First-principles data

With r2SCAN+rVV10, we obtain for a (10-11) slab of NiAs-type scandium monotelluride (Te-terminated, with Sc beneath and, on the other side, Sc-terminated, with Te beneath) an average surface formation energy of 0.99 J/m^2 and an azimuthally averaged mean surface stress (tensile > 0) of 0.9 N/m.

With HSE06, we obtain for a vanadium-for-Ta substitution in Aurivillius-phase strontium bismuth tantalate [Cmc2<sub>1</sub>] an ε(4+/2+) − E<sub>v</sub> of 0.71 eV, an E<sub>c</sub> − ε(4+/2+) of 3.06 eV, an ε(2+/0) − E<sub>v</sub> of 0.95 eV, an E<sub>c</sub> − ε(2+/0) of 2.83 eV, an ε(0/1-) − E<sub>v</sub> of 1.88 eV and an E<sub>c</sub> − ε(0/1-) of 1.89 eV.

Calculations on La on Ca's site in anorthite (CaAl2Si2O8) [P-1] (site 2i at 0.19 0.08 0.08, in the growth that favours it most) with r2SCAN with HSE06 band edges (remark: further charges may be stable) yield a formation energy at the VBM for charge state +1 of -4.12 eV.

Calculations on an interstitial H atom (H<sub>i</sub>) in AuSbO<sub>3</sub> [C2/m] (chemical potential limit: equilibrium with host decomposition phases) with r2SCAN with HSE06 band edges (remark: further charges may be stable; The perfect crystal gains by a distortion that a defect or a carrier set off in another calculation, so it is probably unstable at 0 K, and these numbers are for the undistorted form) yield a formation energy at the VBM for charge state +1 of 0.93 eV.